Pd2CuAl(100) in I4/mmm, No. 139 (6.0 Å thick) was studied in MS0 (remark: doubtful), where its average DOS within approximately ±0.2 eV of the Fermi level equals 0.279 states/eV per atom.

Zr2PtSi2(100) in Immm, No. 71 (7.6 Å thick) was studied in LDA, where its average DOS within approximately ±0.2 eV of the Fermi level equals 0.777 states/eV per atom.

ordered Ta0.25Nb0.75O2(001) in Immm, No. 71 (10.5 Å thick) was studied in PBEsol, where its average DOS within approximately ±0.2 eV of the Fermi level equals 0.488 states/eV per atom.

tetragonal molybdenum dioxide was studied in HSE06, where its average DOS within approximately ±0.2 eV of the Fermi level equals 0.081 states/eV per atom, its spin polarisation near the Fermi level equals 100 % and its maximum spin magnetic moment on a single atom equals 1.378 Bohr magnetons.

Within mBEEF, a (110) film of YNiCu (about 9 Å thick (on the ordered crystal's own axes)) is found to have an average DOS within approximately ±0.2 eV of the Fermi level of 0.570 states/eV per atom.

Within PBEsol, AlB2-type yttrium disilicide is found to have an average DOS within approximately ±0.2 eV of the Fermi level of 0.618 states/eV per atom and a ⟨v_F⟩ of 6.535 10⁵ m/s.

A (100)-oriented slab of dinickel silicide (approximately 8 Å thick) was studied in HISS, where its average DOS within approximately ±0.2 eV of the Fermi level equals 0.168 states/eV per atom.

AuAg4Al(100) in Cmmm, No. 65 (7.8 Å thick) was studied in HSE03, where its average DOS within approximately ±0.2 eV of the Fermi level equals 0.324 states/eV per atom.

Within LDA, Ti4FePd3(110) in P4/mmm, No. 123 (8.0 Å thick) is found to have an average DOS within approximately ±0.2 eV of the Fermi level of 1.156 states/eV per atom.

TiCoAl(001) in Cmcm, No. 63 (10.0 Å thick) was studied in optB86b-vdW, where its average DOS within approximately ±0.2 eV of the Fermi level equals 0.933 states/eV per atom.

Within PBEsol, the (100) surface of β-ZrSi in Cmcm (9.3 Å film) is found to have an average DOS within approximately ±0.2 eV of the Fermi level of 0.736 states/eV per atom.

PdIn(100) in C2/m, No. 12 (6.6 Å thick) was studied in HSE06 (remark: doubtful), where its average DOS within approximately ±0.2 eV of the Fermi level equals 0.279 states/eV per atom.

Within HISS, the (110) surface of SrGa2Al in Pnma (9.1 Å film) is found to have an average DOS within approximately ±0.2 eV of the Fermi level of 0.309 states/eV per atom.

Ca5Zn4Ga(101) in P4/mmm, No. 123 (10.6 Å thick) was studied in vdW-DF, where its average DOS within approximately ±0.2 eV of the Fermi level equals 0.553 states/eV per atom.

TaMo6 in R-3m, No. 166 was studied in BEEF-vdW, where its average DOS within approximately ±0.2 eV of the Fermi level equals 0.522 states/eV per atom.

Within r2SCAN+D3(BJ)-ATM, the (001) surface of Sc3Te4 in C2/m (6.3 Å film) is found to have an average DOS within approximately ±0.2 eV of the Fermi level of 0.542 states/eV per atom.

Within r2SCAN, CaMnSb2(101) in P4/nmm, No. 129 (4.0 Å thick) (remark: not the ground state) is found to have an average DOS within approximately ±0.2 eV of the Fermi level of 0.294 states/eV per atom and a maximum spin magnetic moment on a single atom of 3.746 Bohr magnetons.

MgNbCo2(110) in P4/mmm, No. 123 (6.4 Å thick) was studied in r2SCAN, where its average DOS within approximately ±0.2 eV of the Fermi level equals 0.787 states/eV per atom, its spin polarisation near the Fermi level equals -33.34 % and its maximum spin magnetic moment on a single atom equals 1.163 Bohr magnetons.

The (010) surface of La3Co2Ge4 in C2/m (8.3 Å film) was studied in PBEsol, where its average DOS within approximately ±0.2 eV of the Fermi level equals 0.912 states/eV per atom.

Within HSE06, Co3Pt(100) in I4/mmm, No. 139 (5.4 Å thick) (remark: doubtful: the cells may be in different spin or electronic states, so their differences needn't come from the stated change) is found to have an average DOS within approximately ±0.2 eV of the Fermi level of 0.284 states/eV per atom, a spin polarisation near the Fermi level of -13.76 % and a maximum spin magnetic moment on a single atom of 2.391 Bohr magnetons.

Within PBEsol, ζ-Ti4N3 is found to have an average DOS within approximately ±0.2 eV of the Fermi level of 0.581 states/eV per atom.

Within PBEsol, a (010)-oriented slab of Ca2Pt2Cd (thickness ~9 Å, Ni replacing the outermost Pt atoms) is found to have an average DOS within approximately ±0.2 eV of the Fermi level of 0.474 states/eV per atom.

Within r2SCAN, ZrPtIn in F-43m, No. 216 is found to have an average DOS within approximately ±0.2 eV of the Fermi level of 1.918 states/eV per atom and a ⟨v_F⟩ of 1.616 10⁵ m/s.

Within optB88-vdW, Hf3SiN(110) in Cmcm, No. 63 (6.4 Å thick) is found to have an average DOS within approximately ±0.2 eV of the Fermi level of 0.784 states/eV per atom.

Nb8Au(101) in I4/mmm, No. 139 (6.4 Å thick) was studied in PBEsol, where its average DOS within approximately ±0.2 eV of the Fermi level equals 1.154 states/eV per atom.

Y2Ni2Ga(100) in Immm, No. 71 (4.1 Å thick) was studied in vdW-DF-cx, where its average DOS within approximately ±0.2 eV of the Fermi level equals 1.120 states/eV per atom.

Within r2SCAN, the (11-20) surface of Co2Pd2Ni in R3m (6.5 Å film) is found to have an average DOS within approximately ±0.2 eV of the Fermi level of 0.952 states/eV per atom, a spin polarisation near the Fermi level of -69.99 % and a maximum spin magnetic moment on a single atom of 2.106 Bohr magnetons.

Ti3Co2Al3(10-10) in P-62m, No. 189 (5.8 Å thick) was studied in WC, where its average DOS within approximately ±0.2 eV of the Fermi level equals 0.978 states/eV per atom.

CaRuGa2(11-20) in R-3m, No. 166 (6.3 Å thick) was studied in PBEsol, where its average DOS within approximately ±0.2 eV of the Fermi level equals 0.795 states/eV per atom.

Within HSE12s, the (100) surface of YZnRhGe2 in I-4m2 (8.0 Å film) is found to have an average DOS within approximately ±0.2 eV of the Fermi level of 0.335 states/eV per atom.

A (100)-oriented slab of TaRuRhGe (thickness ~8 Å, Ir replacing the outermost Rh atoms) was studied in vdW-DF-C09, where its average DOS within approximately ±0.2 eV of the Fermi level equals 0.614 states/eV per atom.

Nb2FePd in P4/mmm was studied in r2SCAN, where its average DOS within approximately ±0.2 eV of the Fermi level equals 0.821 states/eV per atom and its ⟨v_F⟩ equals 3.609 10⁵ m/s.